Computed values

Cs2KSbI6 [Fm-3m] was studied in r2SCAN meta-GGA, where its directionally averaged hole effective mass (harmonic mean) equals 3.531 m0.
Within DFT-LDA, ordered ZnS0.25Se0.75 [Cm, no. 8] is found to have a formation energy per atom of -0.72 eV per atom.